First-principles data

[r2SCAN+rVV10] 2×1-reconstructed (100) face of silicon with each row consisting of identically oriented OH–Si–Si–H dimers, band of the antisymmetric deformation of CH3 bonded to C (mixed with the scissor of CH2 bonded to C and N; antisymmetric deformation of CH3 bonded to N; 7 modes per cell) at the reacting site after the step O-H* + Hf(NEtMe)4 → O-Hf(NEtMe)3* + HNEtMe, simulation cell of 1.2 nm² (remark: the product may have lower forms): harmonic wavenumber (intensity-weighted mean) = 1473 cm-1, harmonic wavenumber with D in place of H = 1059 cm-1
[rev-vdW-DF2] α-cristobalite SiO₂(101) slab bearing 4.9 single silanols (≡Si-OH) per square nanometer of surface, band of the bend of OH bonded to Si (the lower in wavenumber of 2 such; 2 modes per cell) at the reacting site after the step O-HfCl3* + N2H4 → O-HfCl2(NHNH2)* + HCl (earlier: HfCl4 binds at O-H and loses Cl as HCl), simulation cell of 1.6 nm² (remark: such values missed their lab check in r2SCAN+rVV10; the product may have lower forms; less sure, as it couples to atoms that were held): harmonic wavenumber (intensity-weighted mean) = 819 cm-1